With r2SCAN, we obtain for Cr3 V2 W1 [Cmmm, no. 65] a N(EF) including spin-orbit coupling of 0.74 per eV per atom and a binding energy per atom relative to free atoms (SOC included) of 4.50 eV per atom.